Simulation summary

diamond cubic Si (Fd-3m), S on Si's site next to Te on Si's site, charge +2, atom: Te with 3 Si at 2.57 Å and 1 S at 3.22 Å, part of the defect
functional: HSE06 ΔSCF on r2SCAN geometries
remark: such values missed their lab check, which had only other elements; one k-point can split like atoms by about 0.3 eV
Te 3d BE shift referenced to the tellurium-on-silicon defect with charge +2: -0.85 eV